Computed values

an isolated pair of neutral Cl and Rh atoms, lowest electronic state found, relative to the separate atoms
functional: scalar-relativistic PBE0
remark: not checked against measurements
interaction energy at a separation of 0.25 Å: 8186.8 eV
interaction energy at a separation of 0.3 Å: 5427.7 eV
interaction energy at a separation of 0.35 Å: 3769.1 eV
interaction energy at a separation of 0.4 Å: 2624.5 eV
interaction energy at a separation of 0.45 Å: 1877.1 eV
interaction energy at a separation of 0.5 Å: 1380.0 eV

an isolated pair of neutral Si and Ar atoms, lowest electronic state found, relative to the separate atoms
functional: scalar-relativistic r²SCAN
remark: not checked against measurements
interaction energy at a separation of 1.6 Å: 6.594 eV
interaction energy at a separation of 1.8 Å: 2.935 eV
interaction energy at a separation of 2 Å: 1.305 eV
interaction energy at a separation of 2.2 Å: 0.559 eV
interaction energy at a separation of 2.4 Å: 0.212 eV
interaction energy at a separation of 2.6 Å: 0.051 eV

single gas-phase pair of neutral Zn and Cd atoms, lowest electronic state found, relative to the separate atoms
functional: scalar-relativistic ωB97M-V
remark: not checked against measurements; the basis may hold a barely bound electron too tightly
interaction energy at a separation of 0.3 Å: 8968.1 eV

single gas-phase pair of neutral Be and W atoms, lowest electronic state found, relative to the separate atoms
functional: scalar-relativistic PBE0
remark: not checked against measurements; lacks spin-orbit coupling, which matters here
interaction energy at a separation of 1.3 Å: 10.04 eV
interaction energy at a separation of 1.4 Å: 6.573 eV
interaction energy at a separation of 1.5 Å: 4.244 eV
interaction energy at a separation of 1.6 Å: 2.672 eV
interaction energy at a separation of 1.8 Å: 0.574 eV
interaction energy at a separation of 2 Å: -0.818 eV

single gas-phase pair of neutral S and Sn atoms, lowest electronic state found, relative to the separate atoms
functional: scalar-relativistic r²SCAN
remark: not checked against measurements
interaction energy at a separation of 1.2 Å: 54.18 eV
interaction energy at a separation of 1.3 Å: 35.08 eV
interaction energy at a separation of 1.4 Å: 21.68 eV
interaction energy at a separation of 1.5 Å: 12.26 eV
interaction energy at a separation of 1.6 Å: 5.745 eV
interaction energy at a separation of 1.8 Å: -1.552 eV

single gas-phase pair of neutral Cu and Ba atoms, lowest electronic state found, relative to the separate atoms
functional: scalar-relativistic CCSD(T)
remark: not checked against measurements
interaction energy at a separation of 1 Å: 161.7 eV
interaction energy at a separation of 1.1 Å: 101.1 eV
interaction energy at a separation of 2 Å: 1.574 eV
interaction energy at a separation of 2.2 Å: -0.006 eV
interaction energy at a separation of 2.4 Å: -0.830 eV

single gas-phase pair of neutral Si and Hf atoms, lowest electronic state found, relative to the separate atoms
functional: scalar-relativistic ωB97M-V
remark: not checked against measurements; lacks spin-orbit coupling, which matters here
interaction energy at a separation of 1.5 Å: 12.07 eV
interaction energy at a separation of 1.6 Å: 7.173 eV
interaction energy at a separation of 1.8 Å: 1.380 eV
interaction energy at a separation of 2 Å: -1.353 eV
interaction energy at a separation of 2.2 Å: -2.293 eV

single gas-phase pair of neutral Nb and Sn atoms, lowest electronic state found, relative to the separate atoms
functional: scalar-relativistic r²SCAN
remark: not checked against measurements
interaction energy at a separation of 2.4 Å: -1.642 eV

an isolated pair of neutral Rb and Tl atoms, lowest electronic state found, relative to the separate atoms
functional: scalar-relativistic PBE0
remark: not checked against measurements; lacks spin-orbit coupling, which matters here
interaction energy at a separation of 1.1 Å: 174.9 eV
interaction energy at a separation of 1.2 Å: 116.6 eV
interaction energy at a separation of 1.3 Å: 79.22 eV
interaction energy at a separation of 1.4 Å: 54.65 eV
interaction energy at a separation of 1.5 Å: 38.15 eV
interaction energy at a separation of 1.6 Å: 26.89 eV

single gas-phase pair of neutral H and Cr atoms, lowest electronic state found, relative to the separate atoms
functional: scalar-relativistic CCSD(T)
remark: not checked against measurements
interaction energy at a separation of 0.35 Å: 179.4 eV
interaction energy at a separation of 0.4 Å: 126.0 eV
interaction energy at a separation of 0.45 Å: 90.28 eV
interaction energy at a separation of 0.5 Å: 65.90 eV
interaction energy at a separation of 0.6 Å: 36.94 eV
interaction energy at a separation of 0.7 Å: 21.78 eV

single gas-phase pair of neutral Ge and Cd atoms, lowest electronic state found, relative to the separate atoms
functional: scalar-relativistic PBE0
remark: not checked against measurements; the basis may hold a barely bound electron too tightly
interaction energy at a separation of 0.35 Å: 6325.2 eV

single gas-phase pair of neutral Mg and Nb atoms, lowest electronic state found, relative to the separate atoms
functional: scalar-relativistic r²SCAN
remark: not checked against measurements
interaction energy at a separation of 1.8 Å: 4.516 eV
interaction energy at a separation of 2 Å: 1.820 eV
interaction energy at a separation of 2.2 Å: 0.442 eV
interaction energy at a separation of 2.4 Å: -0.212 eV
interaction energy at a separation of 2.6 Å: -0.466 eV

single gas-phase pair of neutral Cu and Zr atoms, lowest electronic state found, relative to the separate atoms
functional: scalar-relativistic ωB97M-V
remark: not checked against measurements
interaction energy at a separation of 0.6 Å: 1021.5 eV
interaction energy at a separation of 0.7 Å: 552.7 eV
interaction energy at a separation of 0.8 Å: 313.3 eV
interaction energy at a separation of 0.9 Å: 186.5 eV
interaction energy at a separation of 1 Å: 114.8 eV
interaction energy at a separation of 1.1 Å: 71.72 eV

an isolated pair of neutral Li and Cs atoms, lowest electronic state found, relative to the separate atoms
functional: scalar-relativistic Hartree-Fock
remark: not checked against measurements
interaction energy at a separation of 1.4 Å: 14.84 eV
interaction energy at a separation of 1.5 Å: 11.00 eV
interaction energy at a separation of 1.6 Å: 8.231 eV
interaction energy at a separation of 1.8 Å: 4.811 eV
interaction energy at a separation of 2 Å: 3.040 eV
interaction energy at a separation of 2.2 Å: 2.084 eV

single gas-phase pair of neutral V and Zr atoms, lowest electronic state found, relative to the separate atoms
functional: scalar-relativistic MP2
remark: not checked against measurements; less sure, as one determinant describes the pair poorly; far from CCSD(T), as second order isn't enough
interaction energy at a separation of 1.5 Å: 2.117 eV

an isolated pair of neutral Cs atoms, lowest electronic state found, relative to the separate atoms
functional: scalar-relativistic MP2
remark: not checked against measurements
interaction energy at a separation of 0.9 Å: 549.7 eV
interaction energy at a separation of 1 Å: 370.0 eV
interaction energy at a separation of 1.1 Å: 258.1 eV
interaction energy at a separation of 1.2 Å: 185.4 eV
interaction energy at a separation of 1.3 Å: 135.8 eV
interaction energy at a separation of 1.4 Å: 100.7 eV

single gas-phase pair of neutral Cl and Ag atoms, lowest electronic state found, relative to the separate atoms
functional: scalar-relativistic Hartree-Fock
remark: not checked against measurements
interaction energy at a separation of 0.25 Å: 8498.6 eV
interaction energy at a separation of 0.3 Å: 5666.8 eV
interaction energy at a separation of 0.35 Å: 3910.0 eV
interaction energy at a separation of 0.4 Å: 2728.5 eV
interaction energy at a separation of 0.45 Å: 1962.8 eV
interaction energy at a separation of 0.5 Å: 1451.0 eV

single gas-phase pair of neutral Ar and W atoms, lowest electronic state found, relative to the separate atoms
functional: scalar-relativistic ωB97M-V
remark: not checked against measurements; lacks spin-orbit coupling, which matters here
interaction energy at a separation of 1 Å: 143.3 eV
interaction energy at a separation of 1.1 Å: 93.64 eV
interaction energy at a separation of 1.2 Å: 62.53 eV
interaction energy at a separation of 1.3 Å: 41.96 eV
interaction energy at a separation of 1.4 Å: 28.17 eV
interaction energy at a separation of 1.5 Å: 18.89 eV

an isolated pair of neutral Xe and Pt atoms, lowest electronic state found, relative to the separate atoms
functional: scalar-relativistic PBE0
remark: not checked against measurements; lacks spin-orbit coupling, which matters here
interaction energy at a separation of 2 Å: 2.254 eV
interaction energy at a separation of 2.2 Å: 0.076 eV
interaction energy at a separation of 2.4 Å: -0.477 eV

single gas-phase pair of neutral N and Pb atoms, lowest electronic state found, relative to the separate atoms
functional: scalar-relativistic MP2
remark: not checked against measurements; lacks spin-orbit coupling, which matters here; less sure, as one determinant describes the pair poorly
interaction energy at a separation of 2 Å: -1.404 eV

an isolated pair of neutral Ar and Ge atoms, lowest electronic state found, relative to the separate atoms
functional: scalar-relativistic CCSD(T)
remark: not checked against measurements
interaction energy at a separation of 0.4 Å: 2065.9 eV
interaction energy at a separation of 0.45 Å: 1525.8 eV
interaction energy at a separation of 0.5 Å: 1125.8 eV
interaction energy at a separation of 0.6 Å: 608.6 eV
interaction energy at a separation of 0.7 Å: 356.4 eV
interaction energy at a separation of 0.8 Å: 224.9 eV

single gas-phase pair of neutral Sn and Bi atoms, lowest electronic state found, relative to the separate atoms
functional: scalar-relativistic r²SCAN
remark: not checked against measurements; lacks spin-orbit coupling, which matters here
interaction energy at a separation of 2 Å: 3.068 eV
interaction energy at a separation of 2.2 Å: -0.324 eV
interaction energy at a separation of 2.4 Å: -1.623 eV

single gas-phase pair of neutral O and Rb atoms, lowest electronic state found, relative to the separate atoms
functional: scalar-relativistic r²SCAN
remark: not checked against measurements
interaction energy at a separation of 1 Å: 43.59 eV
interaction energy at a separation of 1.1 Å: 25.51 eV
interaction energy at a separation of 1.2 Å: 14.92 eV
interaction energy at a separation of 1.3 Å: 8.597 eV
interaction energy at a separation of 1.4 Å: 4.671 eV
interaction energy at a separation of 1.5 Å: 2.098 eV

single gas-phase pair of neutral Kr and Ba atoms, lowest electronic state found, relative to the separate atoms
functional: scalar-relativistic LDA
remark: not checked against measurements
interaction energy at a separation of 2.4 Å: 1.997 eV
interaction energy at a separation of 2.6 Å: 0.912 eV
interaction energy at a separation of 2.8 Å: 0.402 eV
interaction energy at a separation of 3 Å: 0.171 eV
interaction energy at a separation of 3.25 Å: 0.051 eV
interaction energy at a separation of 3.5 Å: 0.000 eV

single gas-phase pair of neutral Ne and Nb atoms, lowest electronic state found, relative to the separate atoms
functional: scalar-relativistic LDA
remark: not checked against measurements
interaction energy at a separation of 0.2 Å: 7794.4 eV
interaction energy at a separation of 0.25 Å: 4862.1 eV
interaction energy at a separation of 0.3 Å: 3169.6 eV
interaction energy at a separation of 0.35 Å: 2157.9 eV
interaction energy at a separation of 0.4 Å: 1530.0 eV
interaction energy at a separation of 0.45 Å: 1121.3 eV

an isolated pair of neutral H and Rb atoms, lowest electronic state found, relative to the separate atoms
functional: scalar-relativistic MP2
remark: not checked against measurements
interaction energy at a separation of 0.05 Å: 7143.7 eV
interaction energy at a separation of 0.07 Å: 4477.5 eV
interaction energy at a separation of 0.1 Å: 2630.3 eV
interaction energy at a separation of 0.125 Å: 1834.8 eV
interaction energy at a separation of 0.15 Å: 1335.6 eV
interaction energy at a separation of 0.2 Å: 769.4 eV

single gas-phase pair of neutral B and Y atoms, lowest electronic state found, relative to the separate atoms
functional: scalar-relativistic PBE0
remark: not checked against measurements
interaction energy at a separation of 0.4 Å: 838.3 eV
interaction energy at a separation of 0.45 Å: 607.8 eV
interaction energy at a separation of 0.5 Å: 451.2 eV
interaction energy at a separation of 0.6 Å: 264.6 eV
interaction energy at a separation of 0.7 Å: 162.9 eV
interaction energy at a separation of 0.8 Å: 100.9 eV

isolated system of two neutral iron atoms, lowest electronic state found, relative to the separate atoms
functional: scalar-relativistic CCSD(T)
remark: not checked against measurements; less sure, as one determinant describes the pair poorly
interaction energy at a separation of 1.6 Å: 2.556 eV
interaction energy at a separation of 1.8 Å: 0.723 eV
interaction energy at a separation of 2 Å: -0.272 eV

single gas-phase pair of neutral Be and Mg atoms, lowest electronic state found, relative to the separate atoms
functional: scalar-relativistic CCSD(T)
remark: not checked against measurements
interaction energy at a separation of 0.6 Å: 102.3 eV
interaction energy at a separation of 0.7 Å: 63.04 eV
interaction energy at a separation of 1.5 Å: 6.347 eV
interaction energy at a separation of 1.6 Å: 4.915 eV
interaction energy at a separation of 1.8 Å: 2.993 eV
interaction energy at a separation of 2 Å: 1.620 eV

an isolated pair of neutral Y and Ba atoms, lowest electronic state found, relative to the separate atoms
functional: scalar-relativistic ωB97M-V
remark: not checked against measurements
interaction energy at a separation of 0.35 Å: 8367.3 eV
interaction energy at a separation of 0.4 Å: 5737.8 eV
interaction energy at a separation of 0.45 Å: 4116.6 eV
interaction energy at a separation of 0.5 Å: 3059.8 eV
interaction energy at a separation of 0.6 Å: 1766.1 eV
interaction energy at a separation of 0.7 Å: 1035.9 eV

single gas-phase pair of neutral Co and Ta atoms, lowest electronic state found, relative to the separate atoms
functional: scalar-relativistic Hartree-Fock
remark: not checked against measurements
interaction energy at a separation of 0.3 Å: 10743.0 eV
interaction energy at a separation of 0.35 Å: 7101.8 eV
interaction energy at a separation of 0.4 Å: 4784.1 eV
interaction energy at a separation of 0.45 Å: 3322.1 eV
interaction energy at a separation of 0.5 Å: 2373.3 eV
interaction energy at a separation of 0.6 Å: 1274.5 eV

isolated system of two neutral nickel atoms, lowest electronic state found, relative to the separate atoms
functional: scalar-relativistic Hartree-Fock
remark: not checked against measurements
interaction energy at a separation of 0.6 Å: 624.6 eV
interaction energy at a separation of 0.7 Å: 355.8 eV
interaction energy at a separation of 0.8 Å: 216.3 eV
interaction energy at a separation of 0.9 Å: 132.1 eV
interaction energy at a separation of 1 Å: 81.83 eV
interaction energy at a separation of 1.1 Å: 52.47 eV